{"compound": "TaPd9In2", "space_group": "I4/mmm", "method": "r2SCAN", "formation energy [eV/atom]": -0.52}
{"compound": "H4MnO2Cl2", "space_group": "C2/m", "method": "SCAN", "remark": "not the ground state; doubtful: it includes the strain energy of another functional's geometry", "formation energy [eV/atom]": -1.26, "expt.": "formation enthalpy = -1092 kJ/mol (monoclinic)"}
{"compound": "Y2TaNbSe8", "space_group": "C2", "method": "MACE-MPA-0 (machine-learned potential)", "formation energy [eV/atom]": -1.06}
{"compound": "Zn6Hg2S6TeSe", "space_group": "Imm2", "method": "r2SCAN", "formation energy [eV/atom]": -0.70}
{"compound": "AgCu4", "space_group": "C2/m", "method": "PBEsol", "formation energy [eV/atom]": 0.07}
{"compound": "BaMgF4", "space_group": "Cmc21", "method": "PBEsol", "formation energy [eV/atom]": -3.72}
{"compound": "ordered ReS0.5Se1.5", "space_group": "P-1", "method": "MS0", "remark": "doubtful: it includes the strain energy of another functional's geometry", "formation energy [eV/atom]": -0.37}
{"compound": "Ti4Bi3Sb", "space_group": "R3", "method": "LDA", "remark": "doubtful: it includes the strain energy of another functional's geometry", "formation energy [eV/atom]": -0.28}
{"compound": "BaAg2Bi2", "space_group": "P4/nmm", "method": "optB88-vdW", "remark": "doubtful: it includes the strain energy of another functional's geometry", "formation energy [eV/atom]": -0.38}
{"compound": "Ba2HfZrF12", "space_group": "C222", "method": "PBEsol", "formation energy [eV/atom]": -3.86}
{"compound": "Pt4CuSn", "space_group": "C2/m", "method": "HSE06", "remark": "doubtful: it includes the strain energy of another functional's geometry", "formation energy [eV/atom]": -0.34}
{"compound": "Cs2GeBr6", "space_group": "Fm-3m", "method": "PET-OMat-S (machine-learned potential)", "formation energy [eV/atom]": -1.28}